Computed values

PET-OMat-S (machine-learned potential) gives WRu [Pmma] a shear modulus (Hill average) of 76.82 GPa, a Young's modulus (Hill average) of 211.2 GPa, a Poisson's ratio (Hill average) of 0.375, a longitudinal speed of sound in a polycrystal of 4.938 km/s, a transverse speed of sound in a polycrystal of 2.208 km/s and an elastic Debye temperature of 300.6 K.
SevenNet-l3i5 (machine-learned potential) gives MnCo7 [Fm-3m] a shear modulus (Hill average) of 89.13 GPa, a Young's modulus (Hill average) of 223.8 GPa, an elastic constant C11 of 201.4 GPa, an elastic constant C12 of 128.3 GPa, an elastic constant C44 of 159.5 GPa and a Poisson's ratio (Hill average) of 0.256.
PET-MAD-S 1.6 (machine-learned potential) predicts that InGaBi2 [C2/m] has a shear modulus (Hill average) of 10.38 GPa, a Young's modulus (Hill average) of 28.46 GPa, a Poisson's ratio (Hill average) of 0.371, a longitudinal speed of sound in a polycrystal of 2.391 km/s, a transverse speed of sound in a polycrystal of 1.083 km/s and an elastic Debye temperature of 119.3 K.
SevenNet-l3i5+D3(BJ) (machine-learned potential) predicts that In6GaSb7 [R3] has a shear modulus (Hill average) of 12.34 GPa, a Young's modulus (Hill average) of 33.66 GPa, an elastic constant C11 of 59.48 GPa, an elastic constant C12 of 33.03 GPa, an elastic constant C13 of 30.94 GPa and an elastic constant C33 of 62.05 GPa.
GGA-PBEsol predicts that Si3O4 [Pbam] has a shear modulus (Hill average) of 108.4 GPa, a Young's modulus (Hill average) of 263.0 GPa, a Poisson's ratio (Hill average) of 0.213, a longitudinal speed of sound in a polycrystal of 9.213 km/s, a transverse speed of sound in a polycrystal of 5.562 km/s and an elastic Debye temperature of 848.7 K.
PET-OMat-S (machine-learned potential) predicts that MnFeAu4Zn2 [P4/mmm] has a shear modulus (Hill average) of 20.36 GPa, a Young's modulus (Hill average) of 57.78 GPa, an elastic constant C11 of 176.2 GPa, an elastic constant C12 of 63.91 GPa, an elastic constant C13 of 117.6 GPa and an elastic constant C33 of 121.1 GPa.
PET-OMat-S (machine-learned potential) gives W2CoNiAl4 [P4mm] a shear modulus (Hill average) of 73.24 GPa, a Young's modulus (Hill average) of 193.4 GPa, an elastic constant C11 of 341.8 GPa, an elastic constant C12 of 79.67 GPa, an elastic constant C13 of 146.0 GPa and an elastic constant C33 of 206.1 GPa.
PET-MAD-S 1.6 (machine-learned potential) predicts that Cs2HfF4I2 [I4/mmm] has a shear modulus (Hill average) of 4.30 GPa, a Young's modulus (Hill average) of 11.47 GPa and a Poisson's ratio (Hill average) of 0.334.
PET-OMAD-S (machine-learned potential) gives InAl2P2As [Imm2] a shear modulus (Hill average) of 34.03 GPa, a Young's modulus (Hill average) of 88.17 GPa, a Poisson's ratio (Hill average) of 0.296, a Vickers hardness (empirical estimate) of 5.138 GPa, a longitudinal speed of sound in a polycrystal of 5.620 km/s and a transverse speed of sound in a polycrystal of 3.027 km/s.
MACE-MPA-0 (machine-learned potential) predicts that KVF2Cl2 [P4/mmm] has a shear modulus (Hill average) of 22.40 GPa, a Young's modulus (Hill average) of 57.88 GPa, an elastic constant C11 of 131.5 GPa, an elastic constant C12 of 15.50 GPa, an elastic constant C13 of 14.48 GPa and an elastic constant C33 of 77.97 GPa.
PET-OMat-S (machine-learned potential) gives V5Mo4 [P-3m1] (on the lattice of Nb5Mo4) a shear modulus (Hill average) of 23.69 GPa, a Young's modulus (Hill average) of 65.40 GPa, an elastic constant C11 of 119.2 GPa, an elastic constant C12 of 63.83 GPa, an elastic constant C13 of 85.53 GPa and an elastic constant C33 of 117.8 GPa.
MACE-MPA-0 (machine-learned potential) gives NbIr2Co [Amm2] a shear modulus (Hill average) of 136.2 GPa, a Young's modulus (Hill average) of 354.2 GPa, a Poisson's ratio (Hill average) of 0.300, a longitudinal speed of sound in a polycrystal of 5.527 km/s, a transverse speed of sound in a polycrystal of 2.955 km/s and an elastic Debye temperature of 405.1 K.
MACE-MPA-0 (machine-learned potential) gives W3CrMn8 [P3m1] a shear modulus (Hill average) of 91.18 GPa, a Young's modulus (Hill average) of 239.5 GPa, an elastic constant C11 of 335.4 GPa, an elastic constant C12 of 148.6 GPa, an elastic constant C13 of 153.5 GPa and an elastic constant C33 of 342.7 GPa.
MACE-MPA-0 (machine-learned potential) gives Cs2SnO2 [P-1] a shear modulus (Hill average) of 7.13 GPa, a Young's modulus (Hill average) of 18.93 GPa, a Poisson's ratio (Hill average) of 0.328, a longitudinal speed of sound in a polycrystal of 2.438 km/s, a transverse speed of sound in a polycrystal of 1.235 km/s and an elastic Debye temperature of 133.2 K.
SevenNet-0 (machine-learned potential) predicts that NbNiSi [Imm2] has a shear modulus (Hill average) of 44.48 GPa, a Young's modulus (Hill average) of 122.9 GPa, an energy relative to the Pnma structure of 75.69 meV/atom, a Poisson's ratio (Hill average) of 0.381, a longitudinal speed of sound in a polycrystal of 5.660 km/s and a transverse speed of sound in a polycrystal of 2.480 km/s.
MACE-MPA-0 (machine-learned potential) gives Mg4ZnCdSe6 [C2] a shear modulus (Hill average) of 35.56 GPa, a Young's modulus (Hill average) of 89.68 GPa, a Poisson's ratio (Hill average) of 0.261, a longitudinal speed of sound in a polycrystal of 4.734 km/s, a transverse speed of sound in a polycrystal of 2.693 km/s and an elastic Debye temperature of 322.4 K.